Within rev-vdW-DF2, *HCOOH → *HCOO + *H on Ir(111) predosed with chlorine to 7.8 atoms nm⁻² (slab area 1.03 × 10⁻¹⁴ cm² per cell) (remark: this method missed its lab check on clean surfaces' barriers; the search may have missed a lower arrangement of the layer; it binds differently on the clean surface) is found to have an E$_{TS}$(covered) − E$_{TS}$(clean), both relative to the gas phase of 1.07 eV.
Mn$_\text{i}$ in rutile germanium oxide was studied in DD-RSH-CAM (remark: a lower state may be missing; this method missed its lab check on levels), where its spectral width of the emission at T = 300 K (h⁺ capture, initial q = +2) equals 0.86 eV.
The N$_\text{O}$-Sr$_\text{Hf}$ associate in ordered Hf$_{0.5}$Zr$_{0.5}$O$_{2}$ in Pc, no. 7 (ordered phase of the alloy, minimum-energy defect configuration at each q) was studied in HSE (remark: not checked against measurements), where its transition level ε(+2/+1) measured from the VBM equals 1.59 eV, its pressure coefficient of the (+2/+1) transition level relative to the valence band maximum equals -22 meV/GPa and its ∂(E$_{CBM}$ − ε(+2/+1))/∂P equals 33 meV/GPa.
A surface N atom (bonded to 5 Ti, and to C of the adsorbate; level with the adsorbate-free surface's top heavy atom) beside intact adsorbed CH2 on clean TiN(100) surface (adsorbate coverage of 0.86 per nm²) was studied in r2SCAN ΔSCF on r2SCAN+rVV10 geometries (remark: its lab check passed, but had no case like this), where its N 1s binding energy (referenced to the Fermi level, calibrated to one measured line) equals 397.95 eV, its N 1s binding energy shift relative to the substrate peak equals 0.73 eV, its initial-state part of BE(N 1s) − BE(substrate N 1s) equals 0.51 eV and its N 1s core-level shift from the substrate line (final-state part only) equals 0.22 eV.
Within all-electron r2SCAN ΔSCF on r2SCAN+rVV10 geometries, an F atom (bonded to Mo; one of 6 alike) of gaseous molybdenum hexafluoride (MoF6) (molecule in vacuo) (remark: its lab check passed, but lacked some of these elements) is found to have a F 1s BE shift (reference: F attached to H in HF vapor) of -1.16 eV.
Within r²SCAN, a vacancy of Al next to interstitial H in zinc-blende AlAs in F-43m (charge -2) (remark: such values missed their lab check; one k-point can split like atoms by about 0.3 eV) is found to have an As 3d binding energy shift relative to defect-free bulk in the initial-state approximation (single atom 2.1 Å from the defect centre) of -0.31 eV and an initial-state contribution to the As 3d XPS binding-energy shift from the pristine crystal, averaged over 3 atoms 2.5 Å from the defect centre of -1.41 eV.
Within r2SCAN ΔSCF on r2SCAN+rVV10 geometries, an N atom (bonded to 2 C and Si) of intact adsorbed SiH2(NEt2)2 on pristine Cu(111) (adsorbate coverage of 0.67 per nm²) (remark: not checked against measurements) is found to have a core-level N 1s binding-energy shift (relative to N bonded to 2 C and Si in gaseous SiH2(NEt2)2, after adding the adsorbate-free surface's work function) of -0.40 eV, an initial-state part of the N 1s shift (relative to N bonded to 2 C and Si in gaseous SiH2(NEt2)2, after adding the adsorbate-free surface's work function) of 1.63 eV and a final-state (screening) part of the N 1s shift (relative to N bonded to 2 C and Si in gaseous SiH2(NEt2)2, after adding the adsorbate-free surface's work function) of -2.03 eV.
The recoil ejection of C from the surface of diamond(111), with one H on each top C atom (kick along the outward normal to C, 4 C-C bonds to the surface, 1.59 Å below the highest atom, 0.88 nm² cell at 0 K) was studied in r2SCAN molecular dynamics (remark: this method missed its lab check on differences between elements' cohesive energies), where its threshold recoil energy E$_{th}$ equals 25.0 eV and its minimum recoil energy for ejection over the removal energy at frozen geometry equals 1.65.
An ordered monolayer of the carboxylic acid C5H10O2 (R-COOH → RCOO* + ½ H2, R = butyl) on bare θ-TaN(0001), ending in Ta (3.84 molecules per nm², 2 per cell) was studied in BEEF-vdW on rev-vdW-DF2 geometries (remark: this kind of calculation missed its lab check; such changes were mostly too negative; a carboxylate has bent over, and binds through its carbon too), where its coating-induced work function change equals -2.17 eV.
the reaction Co(acac)3* → Co(CH3C(O)CHC(CH2)O)(acac)2* + H* on Co/Si-terminated CoSi(100) precovered with 1.9 N(CH3)2 per nm² (1.56 nm² cell, acac: acetylacetonate) was studied in RPBE//rev-vdW-DF2 (remark: the reactant is unbound in this method, so this means little), where its activation energy from the adsorbed reactant equals 0.34 eV.
Be migration by the vacancy mechanism in NbC in Fm-3m (on C's site, paired with a vacancy of C) was studied in r²SCAN (remark: not checked against measurements), where its solute–vacancy binding energy (positive = attractive) equals -0.07 eV.
polar orthorhombic (Pca21) ZrO$_{2}$ with Ge on 6.25% of the cation sites and Sn on 6.25% of the cation sites (zero pressure, single Zr$_{28}$Ge$_{2}$Sn$_{2}$O$_{64}$ SQS realization, uniform (no nucleation or domain walls) switching via Pbcm with through-plane O displacement past the cations) was studied in r2SCAN+rVV10, where its anion switching displacement relative to the cations (mean) equals 0.853 Å and its effective charge per anion over the polarization reversal path equals -2.03 e.
Within LC-ωPBE-D3(BJ)/SMD//B3LYP-D4, the wet-etch step in which H$_{3}$PO$_{4}$ in water breaks the Si-O bond of the SiO$_{2}$ cluster model Si(OH)$_{2}$F-OSi(OH)$_{3}$ (1 further explicit water, [etchant] = 1 M, associative path, not the lowest found) (remark: this method missed its lab check) is found to have an overall free-energy barrier ΔG‡ (25 °C, largest climb from the reactants or any earlier minimum) of 49.9 kJ mol⁻¹.
Within r2SCAN ΔSCF on r2SCAN+rVV10 geometries, an F atom (in ClF2; bonded to Cl) of reacted ClF3 (split into ClF2 (on Hf and O) and F (on Hf)) on hydroxylated monoclinic HfO$_{2}$(001) surface (7.6 bridging OH/nm²) (adsorbate coverage of 0.95 per nm²) (remark: not checked against measurements; other products may be lower) is found to have a ΔE$_{IS}$(F 1s) relative to F bonded to Cl in gaseous ClF$_{3}$, averaged over 3 such F atoms of 0.18 eV.
Within r²SCAN, K$_\text{Al}$ in tetragonal CuAl$_{2}$ (copper dialuminide) in I4/mcm, no. 140 (rich limits from the elemental reference phases or the onset of spontaneous vacancy formation, neglecting secondary compound phases) (remark: not checked against measurements) is found to have a dissolution energy of K from bulk K (Cu-rich) of 2.45 eV and a dissolution energy of K from bulk K (Al-rich) of 2.69 eV.
The Hf$_\text{Zr}$-Mg$_\text{Zr}$ associate in monoclinic zirconium oxide (charge -1, spin 1/2, about C1 symmetry, nucleus: Zr with 7 O at 2.05 to 2.26 Å, 4.73 Å from the atom with the most spin) was studied in PBEsol on HSE06 geometries (remark: this charge is never the stable one), where its e²qQ/h (⁹¹Zr) equals -25.0 MHz and its spin-up minus spin-down electron count in the atom's Voronoi cell equals 0.001 electrons.